When substitutional arsenic on the tin site in hexagonal Ti5Sn3 (P63/mcm, #193) (substitution level 1/12) is calculated with DFT (r2SCAN), the ΔE_sub is -1.36 eV. When W substituting for Fe in FeIr3 (P4/mmm) (1 in 8) is calculated with DFT (PBEsol), the ΔE_sub is -1.28 eV. When substitutional silver on the magnesium site in tetragonal SrMg2PtGe (I4mm, #107) (substitution level 1/10) is calculated with optPBE-vdW (remark: doubtful: it includes the strain energy of another functional's geometry), the ΔE_sub is 0.75 eV. We ran hybrid DFT (HSE06) on substitutional silicon on the boron site in rhombohedral Al6BAs7 (R3m, #160) (substitution level 1/4) (remark: doubtful: it includes the strain energy of another functional's geometry) and found that its ΔE_sub is -1.01 eV. We ran hybrid DFT (HSE06) on substitutional tungsten on the hafnium site in tetragonal HfCoGe2 (P4/nmm, #129) (substitution level 1/8) and found that its ΔE_sub is 2.64 eV. We ran DFT-LDA on substitutional phosphorus on the oxygen site (5-fold site) in monoclinic MgV2O6 (C2/m, #12) (substitution level 1/36) (remark: doubtful: it includes the strain energy of another functional's geometry) and found that its ΔE_sub is 5.60 eV. We ran DFT (r2SCAN) on substitutional tantalum on the gallium site in wurtzite GaAs (substitution level 1/24) and found that its ΔE_sub is 2.29 eV. We ran DFT (PBEsol) on substitutional silicon on the arsenic site (site 1 of 4) in monoclinic GaAl4NAs4 (Cm, #8) (substitution level 1/20) and found that its ΔE_sub is 1.74 eV. When substitutional lead on the barium site in rhombohedral BaCN2 (substitution level 1/12) is calculated with r2SCAN+SOC (remark: doubtful: it includes the strain energy of another functional's geometry), the ΔE_sub is 4.36 eV. When Ru substituting for Hf in Hf2Si (I4/mcm) (1 in 16) is calculated with r2SCAN+SOC (remark: doubtful: it includes the strain energy of another functional's geometry), the ΔE_sub is 0.94 eV. When substitutional sulfur on the tellurium site (next to 6 Bi) in rhombohedral SnGeBi2Te5 (R3m, #160) (substitution level 1/20) is calculated with r2SCAN+rVV10, the ΔE_sub is -0.27 eV. We ran r2SCAN+D3(BJ) on substitutional iodine on the selenium site (site 3 of 7) in triclinic ordered NbWSe3.5Te0.5 (P1, #1) (substitution level 1/14) and found that its ΔE_sub is 0.30 eV.